First-principles data

Rh₂PtInB in P4/mmm was studied in hybrid DFT (HSE06) (remark: doubtful: the average over energy may be far from the value at the Fermi level itself, and can even change the other way), where its D(E) averaged from about 0.2 eV below to about 0.2 eV above E_F equals 0.096 states/eV per atom.